- As<sub>2</sub>CoZr<sub>6</sub> (#189): PBEsol formation energy from the elements -0.8 eV/atom
- HgSb4Te7 (P-3m1): optB86b-vdW formation energy from the elements -0.1 eV/atom